DFT results

Q: What does HSE06 give for the (11-20) surface of Sc4PtNi3 (R-3m) (8.9 Å film) (remark: doubtful: it includes the strain energy of another functional's geometry)?
A: The surface energy is 1.31 J/m2.

Task: estimate the HSEsol result for RuCo3(10-10) (P-3m1, no. 164) (6.7 Å thick film) (remark: doubtful: it includes the strain energy of another functional's geometry).
Answer: surface energy 2.29 J/m2

Task: estimate the MACE-MPA-0 (machine-learned potential) result for the (100) surface of BaSrCa2Sb2O (I4mm) (7.2 Å film).
Answer: surface energy 0.77 J/m2

Task: estimate the HSE06 result for La2CoAg(010) (P21/m, no. 11) (11.1 Å thick film) (remark: doubtful: it includes the strain energy of another functional's geometry).
Answer: surface energy 0.73 J/m2

Q: What does PET-OMat-S (machine-learned potential) give for HfPtGe(10-10) (P-62m, no. 189) (17.4 Å thick film)?
A: The surface energy is 1.85 J/m2.

Q: What does PBEsol give for a (10-10) slab of kotulskite (PdTe) (P63/mmc, no. 194) (14.4 Å thick film)?
A: The surface energy is 0.56 J/m2.

Q: What does HSE06 give for Hf2IrPd(001) (C2/m, no. 12) (19.9 Å thick film) (remark: doubtful: it includes the strain energy of another functional's geometry)?
A: The surface energy is 1.89 J/m2.

Q: What does PET-OMat-S (machine-learned potential) give for the (101) surface of SmB2C2 (P4/mbm) (6.1 Å film)?
A: The surface energy is 1.81 J/m2.

Q: What does optB88-vdW give for MgScIr2Ga2(11-20) (P-3m1, no. 164) (4.3 Å thick film) (remark: doubtful: it includes the strain energy of another functional's geometry)?
A: The surface energy is 1.63 J/m2.

Task: estimate the MACE-MPA-0 (machine-learned potential) result for ZrGaSe(100) (P4/nmm, no. 129) (9.1 Å thick film).
Answer: surface energy 1.11 J/m2

Q: What does sX-LDA give for NaLiTe(100) (P4/nmm, no. 129) (9.0 Å thick film) (remark: doubtful: it includes the strain energy of another functional's geometry)?
A: The surface energy is 0.44 J/m2.

Task: estimate the LDA result for PdAuAgCu(110) (P4mm, no. 99) (6.1 Å thick film) (remark: doubtful: it includes the strain energy of another functional's geometry).
Answer: surface energy 1.79 J/m2

Task: estimate the r2SCAN+D3(BJ) result for IrCu3(10-10) (P63/mmc, no. 194) (9.0 Å thick film).
Answer: surface energy 2.01 J/m2

Q: What does HSE06 give for the (100) surface of Rh5Ge2Si (Pbam) (10.7 Å film) (remark: doubtful: it includes the strain energy of another functional's geometry)?
A: The surface energy is 1.81 J/m2.

Q: What does LDA give for the (010) surface of TiMn2Pt3 (Cmmm) (17.7 Å film) (remark: not the ground state; doubtful: it includes the strain energy of another functional's geometry)?
A: The surface energy is 2.69 J/m2.

Task: estimate the PBEsol result for TaMoN(11-20) (R3m, no. 160) (4.4 Å thick film).
Answer: surface energy 2.86 J/m2

Task: estimate the PBEsol result for HfZr5N5(100) (C2/m, no. 12) (14.5 Å thick film).
Answer: surface energy 3.09 J/m2

Q: What does MACE-MPA-0 (machine-learned potential) give for Pd2NiSn4(10-11) (R-3m, no. 166) (3.6 Å thick film)?
A: The surface energy is 0.61 J/m2.

Q: What does HSE06 give for IrAsTe(001) (P213, no. 198) (6.2 Å thick film)?
A: The surface energy is 1.12 J/m2.

Q: What does r²SCAN give for In2AsBi(110) (I-42d, no. 122) (6.9 Å thick film)?
A: The surface energy is 0.45 J/m2.

Task: estimate the HSE06 result for the (001) surface of TaV5W6 (Immm) (19.6 Å film) (remark: doubtful: it includes the strain energy of another functional's geometry).
Answer: surface energy 3.36 J/m2

Task: estimate the SevenNet-0 (machine-learned potential) result for Ir5CuAl4(110) (P4/mmm, no. 123) (4.2 Å thick film).
Answer: surface energy 1.64 J/m2

Q: What does PBEsol give for BaAu2P4(100) (Fddd, no. 70) (6.5 Å thick film)?
A: The surface energy is 0.98 J/m2.

Q: What does LAK give for ZrTiO4(010) (P2/c, no. 13) (5.1 Å thick film) (remark: doubtful: it includes the strain energy of another functional's geometry)?
A: The surface energy is 0.64 J/m2.